First-principles data

| Formula | Symmetry | System | Method | Remark | Result |
|---|---|---|---|---|---|
| CuGaSSe | I212121, no. 24 | Ga_S⁰ defect, 32-atom cell, μ_i = μ_i(pure element) | DFT (PBEsol) | - | defect formation enthalpy ΔH_f 2.61 eV |
| InBiPCl | R3m | sheet, 2 layers | PBE+D3(BJ) | - | cleavage energy 0.70 J/m² |
| HfSnS4 | Imma, no. 74 | Al_Sn defect, 1 out of 4 | DFT (r2SCAN) | doubtful: it includes the strain energy of another functional's geometry | ΔE_sub -0.77 eV |
| Ti3CN2 | P-3m1 | neutral N vacancy, 24-atom cell, from the pure elements | DFT (PBE) | - | defect formation enthalpy ΔH_f 2.54 eV |